When the reaction O-[C3H9Si]* + ZnEt2 → O-ZnEt* + [C3H9Si]Et (ZnEt2 = diethylzinc) at a full inhibitor layer of (dimethylamino)trimethylsilane (bound by SiMe3(NMe2) + H* → SiC3H9* + C2H7N; 2.5 per nm²) on OH-terminated amorphous HfO2 (6.7 OH nm⁻²) (at a gas pressure of 10 Pa, in a 1.19 nm² simulation cell) is calculated with transition-state theory on optB88-vdW//r²SCAN+rVV10 (remark: not checked against measurements; one patch of a glass that a learned potential made; with estimated vibrations), the log10 of the rate constant of the reaction from the adsorbed state in s⁻¹ (250 °C) is -10.7.

When the reaction O-H* + Hf(NMe2)4 → O-Hf(NMe2)3* + HNMe2 (Hf(NMe2)4 = tetrakis(dimethylamido)hafnium) at a full inhibitor layer of 3-hexyne (bound by hexyne + H* → C6H11*; 2.8 per nm²) on OH-covered wurtzite CoO(0001) (5.7 bridging OH/nm²) as a model for the native oxide on Co (at a gas pressure of 10 Pa, in a 1.40 nm² simulation cell) is calculated with transition-state theory on rev-vdW-DF2//r²SCAN+rVV10 (remark: not checked against measurements; from a constrained structure, not a true saddle; this method nearly closes the oxide's gap; with estimated vibrations), the log10 of the rate constant of the reaction from the adsorbed state in s⁻¹ (250 °C) is -29.5.

We ran transition-state theory on rev-vdW-DF2//r²SCAN+rVV10 on the reaction N-H* + Ru(EtCp)2 → N-Ru(EtCp)* + EtCpH (Ru(EtCp)2 = bis(ethylcyclopentadienyl)ruthenium) at a full inhibitor layer of 1,2-ethanedithiol (bound by ethanedithiol + NH2* → C2H5S2* + NH3; 3.4 per nm²), less one molecule per cell, on non-crystalline Si3N4 with 4.3 surface NH2 and 4.3 surface NH per square nanometer (at a gas pressure of 10 Pa, in a 1.16 nm² simulation cell) (remark: not checked against measurements; a lower path may exist; an unconfirmed saddle; its edge-sharing tetrahedra may be unusually reactive; one patch of a glass that a learned potential made; the reference layer relaxed to a lower form; the slab has a lower form; with estimated vibrations) and found that its log10 of the rate constant of the reaction from the adsorbed state in s⁻¹ (250 °C) is -14.1.

We ran transition-state theory on optB88-vdW//r²SCAN+rVV10 on the reaction Ru(EtCp)2 → Ru(EtCp)* + EtCp* (Ru(EtCp)2 = bis(ethylcyclopentadienyl)ruthenium) on bare Ru(10-10) (0.92 nm² cell, gas at 10 Pa) (remark: r2SCAN+rVV10 missed its lab check on sticking probabilities; a higher saddle may lie on the way; crowded by its periodic images; its electronic state is in doubt; r2SCAN+rVV10's magnetism here may be an artefact; the adsorbed molecule has a nearly broken bond; the saddle may be that of another motion; with estimated vibrations) and found that its log10 of the rate constant of the reaction from the adsorbed state in s⁻¹ (250 °C) is 6.8.

We ran transition-state theory on optB88-vdW//r²SCAN+rVV10 on the reaction Si(nPr)(OMe)3 → Si(nPr)(OMe)2* + OMe* (Si(nPr)(OMe)3 = trimethoxy(propyl)silane) on a-WO3 surface (4.1 OH nm⁻²) representing the native oxide of tungsten (at a gas pressure of 10 Pa, in a 1.46 nm² simulation cell) (remark: r2SCAN+rVV10 missed its lab check on sticking probabilities; a higher saddle may lie on the way; an unconfirmed saddle; from a constrained structure, not a true saddle; one patch of a glass that a learned potential made; with estimated vibrations) and found that its log10 of the rate constant of the reaction from the adsorbed state in s⁻¹ (250 °C) is 1.1.

We ran transition-state theory on optB88-vdW//r²SCAN+rVV10 on the reaction [C4H9S]* + Ru(tmm)(CO)3 → [C4H9S]Ru(tmm)(CO)2* + CO (Ru(tmm)(CO)3 = tricarbonyl(trimethylenemethane)ruthenium) at a full inhibitor layer of butanethiol (bound by BuSH → C4H9S* + H*; 2.5 per nm²) on bare TiC(100) (1.21 nm² cell, gas at 10 Pa) (remark: not checked against measurements; a spectator ligand has slipped on or left its metal; from a constrained structure, not a true saddle; with estimated vibrations) and found that its log10 of the rate constant of the reaction from the adsorbed state in s⁻¹ (250 °C) is -5.9.

When the reaction O-[C3H9Si]* + Ni(dmap)2 → O-Ni(dmap)* + [C3H9Si]dmap (Ni(dmap)2 = bis(1-dimethylamino-2-propoxo)nickel) at a full inhibitor layer of (dimethylamino)trimethylsilane (bound by SiMe3(NMe2) + H* → SiC3H9* + C2H7N; 0.7 per nm²) on methylated a-SiO2 representing SiOCH, with surface densities of 2.8 nm⁻² for Si-CH3 and 1.4 nm⁻² for OH (at a gas pressure of 10 Pa, in a 1.45 nm² simulation cell) is calculated with transition-state theory on ωB97M-V//r²SCAN+rVV10 (remark: not checked against measurements; an unconfirmed saddle; one patch of a glass that a learned potential made; the slab may have a lower form; with estimated vibrations), the log10 of the rate constant of the reaction from the adsorbed state in s⁻¹ (250 °C) is -5.6.

When the reaction Ru(EtCp)(NC4H4) → Ru(NC4H4)* + EtCp* (Ru(EtCp)(NC4H4) = (ethylcyclopentadienyl)(pyrrolyl)ruthenium) on clean c-TaN(100), distorted (at a gas pressure of 10 Pa, in a 1.54 nm² simulation cell) is calculated with transition-state theory on rev-vdW-DF2//r²SCAN+rVV10 (remark: this method missed its lab check on sticking probabilities; a higher saddle may lie on the way; a structure isn't fully relaxed; crowded by its periodic images; its electronic state is in doubt; the adsorbed molecule has a nearly broken bond; the ideal slab's distortion is peculiar to this cell; with estimated vibrations), the log10 of the rate constant of the reaction from the adsorbed state in s⁻¹ (250 °C) is -1.0.

When the reaction MoO2Cl2 → MoO2Cl* + Cl* at a full inhibitor layer of (dimethylamino)trimethylsilane (bound by SiMe3(NMe2) → SiC5H14N* + ½ H2; 2.0 per nm²), less one molecule per cell, on bare tetragonal W2N(001) (β-Mo2N structure type) (at a gas pressure of 10 Pa, in a 1.46 nm² simulation cell) is calculated with transition-state theory on rev-vdW-DF2//r²SCAN+rVV10 (remark: not checked against measurements; its electronic state is in doubt; the slab has a lower form; with estimated vibrations), the log10 of the rate constant of the reaction from the adsorbed state in s⁻¹ (400 °C) is 7.0.

We ran transition-state theory on optB88-vdW//r²SCAN+rVV10 on the reaction [C4H9S]* + SiH2(NEt2)2 → NEt2* + [C4H9S]SiH2(NEt2) (SiH2(NEt2)2 = bis(diethylamino)silane) at a full inhibitor layer of butanethiol (bound by BuSH → C4H9S* + ½ H2; 6.1 per nm²) on clean (110) surface of tungsten (at a gas pressure of 10 Pa, in a 1.48 nm² simulation cell) (remark: not checked against measurements; from a constrained structure, not a true saddle; with estimated vibrations) and found that its log10 of the rate constant of the reaction from the adsorbed state in s⁻¹ (250 °C) is -81.0.

When the reaction O-H* + Hf(NMe2)4 → O-Hf(NMe2)3* + HNMe2 (Hf(NMe2)4 = tetrakis(dimethylamido)hafnium) at a full inhibitor layer of aniline (bound by aniline + OH* → C6H6N* + H2O; 4.9 per nm²), less one molecule per cell, on ZnO(0001) (wurtzite, hydroxylated, bridging OH 5.6/nm²) (at a gas pressure of 10 Pa, in a 1.44 nm² simulation cell) is calculated with transition-state theory on optB88-vdW//r²SCAN+rVV10 (remark: not checked against measurements; from a constrained structure, not a true saddle; its electronic state is in doubt; the polar slab has an unscreened field; with estimated vibrations), the log10 of the rate constant of the reaction from the adsorbed state in s⁻¹ (250 °C) is -29.1.

We ran transition-state theory on rev-vdW-DF2//r²SCAN+rVV10 on the reaction [C6H6N]* + TiI4 → I* + [C6H6N]TiI3* at a full inhibitor layer of aniline (bound by aniline → C6H6N* + ½ H2; 4.5 per nm²), less one molecule per cell, on bare TiN(100) slab (at a gas pressure of 10 Pa, in a 1.78 nm² simulation cell) (remark: not checked against measurements; its electronic state is in doubt; with estimated vibrations) and found that its log10 of the rate constant of the reaction from the adsorbed state in s⁻¹ (400 °C) is 5.2.

When the reaction Ge-H* + MoO2Cl2 → Ge-MoO2Cl* + HCl on Si0.5Ge0.5(100), with OH on each dimer's Si and H on its Ge, on alternate sides of the row (1.22 nm² cell, gas at 10 Pa) is calculated with transition-state theory on rev-vdW-DF2//r²SCAN+rVV10 (remark: this method missed its lab check on sticking probabilities; a lower path may exist; a lower, reacted state exists; one random arrangement of the alloy; with estimated vibrations), the log10 of the rate constant of the reaction from the adsorbed state in s⁻¹ (250 °C) is 3.8.

We ran transition-state theory on rev-vdW-DF2//r²SCAN+rVV10 on the reaction Hf(NMe2)4 → Hf(NMe2)3* + NMe2* (Hf(NMe2)4 = tetrakis(dimethylamido)hafnium) at a full inhibitor layer of butanal (bound by butanal → C4H7O* + ½ H2; 6.1 per nm²) on clean (0001) surface of cobalt (at a gas pressure of 10 Pa, in a 1.47 nm² simulation cell) (remark: not checked against measurements; a structure isn't fully relaxed; from a constrained structure, not a true saddle; with estimated vibrations) and found that its log10 of the rate constant of the reaction from the adsorbed state in s⁻¹ (250 °C) is -50.3.

We ran transition-state theory on r²SCAN+rVV10 on the reaction [C2H5O]* + HfCl4 → Cl* + [C2H5O]HfCl3 at a full inhibitor layer of ethanol (bound by EtOH + OH* → C2H5O* + H2O; 5.6 per nm²), less one molecule per cell, on Cu native-oxide surrogate, Cu2O(100) with 5.6 bridging OH per square nanometer (at a gas pressure of 10 Pa, in a 1.43 nm² simulation cell) (remark: not checked against measurements; from a constrained structure, not a true saddle; the top may be a constrained point on the way into the layer; with estimated vibrations) and found that its log10 of the rate constant of the reaction from the adsorbed state in s⁻¹ (250 °C) is 3.3.

We ran transition-state theory on optB88-vdW//r²SCAN+rVV10 on the reaction Mo(PhEt)(PhEt·H)* + H2 → MoH(PhEt)(PhEt·H)* + H* (with that H on an atom that held the fragment) on amorphous Ta2O5 surface with an OH density of 4.7 nm⁻² and chemisorbed O-Mo(PhEt)(PhEt·H)* formed when Mo(PhEt)2 reacts at O-H* with H transferred to one ethylbenzene ligand (at a gas pressure of 10 Pa, in a 1.27 nm² simulation cell) (remark: not checked against measurements; a higher saddle may lie on the way; a lower path may exist; includes a rearrangement of the surface; one patch of a glass that a learned potential made; the adsorbed and transition states count from slightly different forms of the surface; the precursor's own reaction is doubtful; the reference surface isn't in its lowest form; the slab has a lower form; the surface rearranged as it relaxed; with estimated vibrations) and found that its log10 of the rate constant of the reaction from the adsorbed state in s⁻¹ (250 °C) is 0.1.

We ran transition-state theory on HSE06-D3(BJ)//r²SCAN+rVV10 on the reaction O-H* + MoO2(acac)2 → O-MoO2(acac)* + Hacac (MoO2(acac)2 = bis(acetylacetonato)dioxomolybdenum) at a full inhibitor layer of aniline (bound by aniline + OH* → C6H6N* + H2O; 4.5 per nm²) on amorphous Al2O3 with 7.2 OH per nm² (1.11 nm² cell, gas at 10 Pa) (remark: not checked against measurements; a surface atom is drawn up, over an unknown barrier; crowded by its periodic images; from a constrained structure, not a true saddle; one patch of a glass that a learned potential made; the slab has a lower form; with estimated vibrations) and found that its log10 of the rate constant of the reaction from the adsorbed state in s⁻¹ (250 °C) is -43.8.

We ran transition-state theory on rev-vdW-DF2//r²SCAN+rVV10 on the reaction Ru(PhEt)(Et-chd) → Ru(PhEt)* + Et-chd* (with further changes of bonds; Ru(PhEt)(Et-chd) = (1-ethyl-1,4-cyclohexadiene)(ethylbenzene)ruthenium) on pristine C54-TiSi2(001) (at a gas pressure of 10 Pa, in a 1.57 nm² simulation cell) (remark: this method missed its lab check on sticking probabilities; a higher saddle may lie on the way; crowded by its periodic images; other bonds change too; the adsorbed molecule has a nearly broken bond; the saddle may be that of another motion; the slab has a lower form) and found that its log10 of the rate constant of the reaction from the adsorbed state in s⁻¹ (250 °C) is 7.9.

When the reaction Ge-H* + PH2(tBu) → Ge-tBu* + PH3 (PH2(tBu) = (tert-butyl)phosphine) on 2×1-reconstructed Ge(100) with both atoms of each dimer terminated by one H apiece (at a gas pressure of 10 Pa, in a 1.28 nm² simulation cell) is calculated with transition-state theory on optB88-vdW//r²SCAN+rVV10 (remark: r2SCAN+rVV10 missed its lab check on sticking probabilities; from a constrained structure, not a true saddle; with estimated vibrations), the log10 of the rate constant of the reaction from the adsorbed state in s⁻¹ (250 °C) is -5.9.

We ran transition-state theory on rev-vdW-DF2//r²SCAN+rVV10 on the reaction HfCp2Me2 → Hf(C5H5)2Me* + Me* (HfCp2Me2 = bis(cyclopentadienyl)dimethylhafnium) on clean (111) surface of copper (at a gas pressure of 10 Pa, in a 0.88 nm² simulation cell) (remark: this method missed its lab check on sticking probabilities; an approximate top, which may be no true saddle; an unconfirmed saddle; with estimated vibrations) and found that its log10 of the rate constant of the reaction from the adsorbed state in s⁻¹ (250 °C) is 4.7.

When the reaction Ru(tmm)(CO)3 → Ru(tmm)(CO)2* + CO* (Ru(tmm)(CO)3 = tricarbonyl(trimethylenemethane)ruthenium) at a full inhibitor layer of butanethiol (bound by BuSH → C4H9S* + H*; 4.4 per nm²) on NiSi(010) (bare, space group Pnma, shortest axis b) (at a gas pressure of 10 Pa, in a 1.13 nm² simulation cell) is calculated with transition-state theory on optB88-vdW//r²SCAN+rVV10 (remark: not checked against measurements; the slab has a lower form; with estimated vibrations), the log10 of the rate constant of the reaction from the adsorbed state in s⁻¹ (250 °C) is -8.4.

When the reaction CoCp(CO)2 → Co(C5H5)(CO)* + CO* (CoCp(CO)2 = dicarbonyl(cyclopentadienyl)cobalt) on clean (110) surface of molybdenum (at a gas pressure of 10 Pa, in a 1.12 nm² simulation cell) is calculated with transition-state theory on optB88-vdW//r²SCAN+rVV10 (remark: r2SCAN+rVV10 missed its lab check on sticking probabilities; a structure isn't fully relaxed; the adsorbed molecule has a nearly broken bond), the log10 of the rate constant of the reaction from the adsorbed state in s⁻¹ (250 °C) is 9.1.

When the reaction MoO2(acac)2 → MoO2(acac)* + acac* (opening one of the surface's Si-Si bonds; MoO2(acac)2 = bis(acetylacetonato)dioxomolybdenum) on 2×1-reconstructed Si(100) with both atoms of each dimer terminated by one H apiece (at a gas pressure of 10 Pa, in a 2.36 nm² simulation cell) is calculated with transition-state theory on rev-vdW-DF2//r²SCAN+rVV10 (remark: this method missed its lab check on sticking probabilities; a higher saddle may lie on the way; an unconfirmed saddle; with estimated vibrations), the log10 of the rate constant of the reaction from the adsorbed state in s⁻¹ (250 °C) is -4.1.